Computed values

| formula | space group | theory | elastic Debye temperature [K] |
|---|---|---|---|
| Zr3TaPt2Ge4 | Cm | SevenNet-0 (machine-learned potential) | 184.8 |